{"formula": "BaMgS2", "sg": "Pmmn", "case": "300 K", "xc": "r2SCAN+rVV10", "phonon thermal conductivity [W/m-K]": 3.7, "lattice thermal conductivity κ_pure of isotopically pure material [W/m-K]": 3.7, "κ_lat (grain size 100 nm) [W/m-K]": 2.5, "phonon thermal diffusivity D_ph [mm²/s]": 2.4, "C_V/V [MJ/(m³ K)]": 1.52, "heat-capacity-weighted anharmonic linewidth (% of frequency)": 2.4}
{"formula": "MgFeRhO4", "sg": "P4122", "case": "300 K", "xc": "r2SCAN+U", "upper cut-off frequency enclosing 50% of the integrated spectral thermal conductivity κ(ω) [cm-1]": 72, "upper cut-off frequency enclosing 90% of the integrated spectral thermal conductivity κ(ω) [cm-1]": 121}
{"formula": "KLi2BO3", "sg": "Pnma", "xc": "r2SCAN meta-GGA", "ε_∞": 2.42, "ionic permittivity": 6.33, "index of refraction": 1.55, "refractive index anisotropy (Δn)": 0.044, "reflectivity below the band gap": 0.047, "α_e [Å³ per formula unit]": 6.23}
{"formula": "antiperovskite Sr3BiN", "case": "conduction electrons", "xc": "HSE06 with spin–orbit coupling", "peak relaxation-time-normalized power factor at 900 K with S at least 100 μV K⁻¹ in absolute value [×10¹⁰ W/(m K² s)]": 29}
{"formula": "CdZr4(PO4)6", "sg": "R-3", "xc": "r2SCAN meta-GGA", "root mean square atomic displacement (O, ∥ c, 298 K) [Å]": 0.114, "u_rms of O perpendicular to c at 298 K [Å]": 0.113}
{"formula": "SrP3", "sg": "C2/m", "case": "300 K", "xc": "r2SCAN meta-GGA", "cubic anharmonic force as a percentage of the harmonic force at classical thermal displacements": 18, "four-phonon share of heat-carrying phonon scattering in per cent": 9, "percent of lattice heat conduction due to interband phonon tunneling": 5}
{"formula": "YAuSe2", "sg": "Pmn21", "xc": "r2SCAN and r2SCAN+rVV10", "remark": "signs depend on the cell's orientation", "electro-optical coefficient r23 [pm/V]": -2.81, "electro-optical coefficient r42 [pm/V]": -2.03, "electro-optical coefficient r13 [pm/V]": -1.61, "electro-optical coefficient r33 [pm/V]": -1.40, "electro-optical coefficient r51 [pm/V]": -1.13}
{"formula": "cobalt triphosphide skutterudite", "case": "free holes", "xc": "HSE06 with spin–orbit coupling", "thermoelectric power at 600 K and a carrier density of 1e+18 cm⁻³ [uV/K]": 96, "thermoelectric power at 600 K and a carrier density of 1e+19 cm⁻³ [uV/K]": 153, "thermoelectric power at 600 K and a carrier density of 1e+20 cm⁻³ [uV/K]": 54}
{"formula": "CaInBr3", "sg": "Cmcm", "case": "conduction electrons", "xc": "r2SCAN with spin–orbit coupling", "thermoelectric power at 600 K and a carrier density of 1e+18 cm⁻³ [uV/K]": -603, "thermoelectric power at 600 K and a carrier density of 1e+19 cm⁻³ [uV/K]": -409, "thermoelectric power at 600 K and a carrier density of 1e+20 cm⁻³ [uV/K]": -244, "thermoelectric power at 600 K and a carrier density of 1e+21 cm⁻³ [uV/K]": -124}
{"formula": "scheelite-type UGeO4", "xc": "r2SCAN+U", "average on-site harmonic force constant for uranium [N/m]": 287, "average on-site harmonic force constant for germanium [N/m]": 513, "average on-site harmonic force constant for oxygen [N/m]": 221}
{"formula": "xifengite (Fe5Si3)", "case": "2p core orbital of silicon, reference: silicon, in space group 227", "xc": "r2SCAN meta-GGA", "E_B referred to the Fermi level [eV]": 99.06, "binding energy shift ΔE_B [eV]": 0.27, "initial-state shift [eV]": 0.42, "final-state screening contribution to the chemical shift [eV]": -0.15}
{"formula": "AlTa3(PO4)6", "sg": "R3", "xc": "r2SCAN meta-GGA", "elastic constant C15 [GPa]": 2.7}
{"formula": "Ca2Ge7O16", "sg": "P-4b2", "case": "at 300 K", "xc": "r2SCAN meta-GGA", "cubic anharmonic force as a percentage of the harmonic force at classical thermal displacements": 13, "four-phonon share of heat-carrying phonon scattering in per cent": 16, "percent of lattice heat conduction due to interband phonon tunneling": 24}
{"formula": "ZrSeS", "sg": "P3m1", "case": "at 600 K", "xc": "r2SCAN+rVV10", "median speed of heat-carrying phonons along the highest-κ direction [km/s]": 2.5, "median τ of heat-carrying phonons along the κ_max direction [ps]": 7.2}
{"formula": "Cr3MoSe8", "sg": "Pm", "xc": "r2SCAN+rVV10", "volume per atom [Å³/atom]": 20.3}
{"formula": "ordered InSb0.75As0.25", "sg": "P-43m", "xc": "r2SCAN+rVV10", "mean phonon frequency ⟨ω⟩ for In atoms [cm-1]": 115, "mean phonon frequency ⟨ω⟩ for Sb atoms [cm-1]": 124, "mean phonon frequency ⟨ω⟩ for As atoms [cm-1]": 161}